Calculated properties

Task: estimate the DFT (r2SCAN) result for the (001) surface plane of tetragonal Sc2MgTi (space group P4/mmm, No. 123) (terminated by Mg over Sc).
Answer: workfunction 3.14 eV

Task: estimate the PBE0 result for a Ti-for-Hf substitution adjacent to a vacancy on the Hf sublattice in monoclinic hafnium oxide (remark: Ti_Hf–v_Hf(-4) may not be converged; some electrons of Ti_Hf–v_Hf(-5) may be the host's own; Ti_Hf–v_Hf(-5) may not be converged; Ti_Hf–v_Hf can rearrange into a lower defect).
Answer: trap level Et − Ev (4-/5-) 5.37 eV

Q: What does r²SCAN+rVV10 with HSE06 band edges give for a C-for-Bi substitution in cubic Y3Au3Bi4 (space group I-43d, No. 220)?
A: The trap level Et − Ev (1+/0) is 0.21 eV, the trap depth Ec − Et (1+/0) is 0.53 eV, the trap level Et − Ev (0/1-) is 0.28 eV and the trap depth Ec − Et (0/1-) is 0.47 eV.

Q: What does hybrid DFT (HSE06) give for the (010) surface plane of monoclinic Ca2CoSbO6 (space group P21/c, No. 14) (terminated by 2 O over Ca, from the bulk band edges)?
A: The electron affinity (EA) is 4.64 eV.

Task: estimate the hybrid DFT (HSE06) result for a Nb-for-Ti substitution adjacent to a vacancy on the O sublattice in anatase titanium dioxide (space group I41/amd, No. 141) (remark: shallow levels aren't counted).
Answer: charge state with the lowest formation energy at every EF in the gap 3 e

Q: What does r²SCAN with HSE06 band edges give for a vacancy on the S sublattice in orthorhombic calcium indium sulfide (CaIn2S4) (space group Cccm, No. 66) (8k position, fractional coordinates 0.25, 0.25, 0.18, growth optimized for forming this defect) (remark: further charges may be stable)?
A: The energy of formation for net charge +2 with the electron chemical potential at the VBM is -1.18 eV, the energy of formation for net charge +1 with the electron chemical potential at the VBM is 0.30 eV, the energy of formation for net charge 0 with the electron chemical potential at the VBM is 1.44 eV, the energy of formation for net charge -1 with the electron chemical potential at the VBM is 3.95 eV and the energy of formation for net charge -2 with the electron chemical potential at the VBM is 6.37 eV.

Q: What does DFT (r2SCAN) give for the (110) surface plane of monoclinic Ca5As4P4 (space group C2/m, No. 12) (terminated by P over As)?
A: The directionally averaged tensile surface stress is 1.1 N/m.

Q: What does DFT (r2SCAN) give for a neutral vacancy on the Ga sublattice in Ti2GaC MAX phase (μ_Ga at the Ga-rich limit)?
A: The ΔEf is 2.81 eV.